stannic selenide (SnSe2) [I-42d], uniaxial [110] strain of -3%
functional: vdW-DF2
remark: doubtful: it relaxed to a cell whose proportions differ from the given one's by over 8%
minimum optical phonon frequency ω_min at the Γ point (imaginary modes negative): 17.77 cm-1

CaYSe2 [P4/mmm]
functional: r2SCAN
bulk elastic modulus: 68 GPa